Computed values

[r2SCAN] trigonal ordered Mg₀.₅Zn₀.₅Se (P3m1): lattice constant a = 4.097 Å, lattice constant c = 20.16 Å
[r2SCAN] Heusler AlCo₂Ti (Fm3̄m), Nb_Al defect, 25% Nb: lattice constant a = 5.897 Å, mean distance from the doped site to its 8 nearest neighbours = 2.537 Å, change in volume per atom = 5.112 %
[r2SCAN] triclinic CaGe₂O₅, Pt_Ca defect, 1 in 4: lattice constant a = 5.360 Å, lattice constant b = 5.518 Å, lattice constant c = 6.983 Å, mean distance from the doped site to its 8 nearest neighbours = 2.507 Å, change in volume per atom = -0.874 %
[PBEsol] rhombohedral V₂MgO₄ (R3m): lattice constant a = 5.845 Å, lattice constant c = 14.74 Å
[r2SCAN] V3Ga2C (P4132), In substituting for Ga, 1 in 8: lattice constant a = 6.649 Å, mean distance from the doped site to its 12 nearest neighbours = 2.749 Å, change in volume per atom = 2.067 %
[r2SCAN] Ga20PbN9P12 (Cm): lattice constant a = 6.250 Å, lattice constant b = 10.82 Å, lattice constant c = 20.83 Å
[r2SCAN] monoclinic Al₃In₃As₄Sb₂ (Cm), Pb_In defect (next to 2 As and 2 Sb), 1 in 9: lattice constant a = 15.88 Å, lattice constant b = 4.266 Å, lattice constant c = 10.30 Å, mean distance from the doped site to its 4 nearest neighbours = 2.815 Å, change in volume per atom = 1.228 %
[r2SCAN] orthorhombic CdBe₂Se₃ (Fdd2), Cl_Se defect (next to 3 Be and 1 Cd), 1 in 12: lattice constant a = 8.053 Å, lattice constant b = 23.31 Å, lattice constant c = 10.60 Å, mean distance from the doped site to its 4 nearest neighbours = 2.639 Å, change in volume per atom = 0.897 %
[r2SCAN] cubic Ti₂C: lattice constant a = 8.628 Å; vs measured: a = 8.6 Å (ordered carbon vacancies, 33 at.% C)
[r2SCAN] monoclinic TiSi₃O₈ (P2/m), N_O defect (site 4 of 4), 6.25% N: lattice constant a = 4.301 Å, lattice constant b = 2.743 Å, lattice constant c = 8.664 Å, mean distance from the doped site to its 3 nearest neighbours = 1.822 Å, change in volume per atom = 0.911 %
[r2SCAN] pyrochlore-type In₂Si₂O₇, Ge_Si defect, 1 in 8: lattice constant a = 9.471 Å, mean distance from the doped site to its 6 nearest neighbours = 1.882 Å, change in volume per atom = 1.249 %
[r2SCAN] tetragonal SnReW (I4/mmm): lattice constant a = 3.155 Å, lattice constant c = 21.95 Å, density = 14.86 g/cm³, mean distance to the nearest neighbour = 2.736 Å, mean distance from Re to its 13 nearest neighbours = 2.909 Å